Simulation summary

With optB88-vdW//rev-vdW-DF2, we obtain for Ta(NH2)I5 adsorbed on N-terminated ε-TaN(10-11) (remark: the same calculation in rev-vdW-DF2 missed its lab check; some starts fell apart, so it may be short-lived) a formation energy (reference phases: Ta(s), HI(g), NH3(g), H2(g)) of -8.44 eV.
With HISS, we obtain for Cl_i in low-density a-InGaZnO4 (ρ = 4.75 g/cm³) (relative to ½Cl2 with EF at the conduction band minimum, for a site whose q = -1 configuration is chloride, Cl bridging Zn at 2.60 Å and In at 2.65 Å) (remark: a learned potential made the glass; not checked against measurements; one site in one model) a defect formation energy E^f[X^q] for q = -1 of -1.77 eV.